r2SCAN+rVV10 run on HNEtMe adsorbed on fluorinated α-Al2O3(0001), with 15.3 bridging F per nm², associative (non-dissociative) adsorption at 0.73 nm⁻² finished: shortest nonbonded N···Al distance between adsorbate N and surface Al = 3.37 angstrom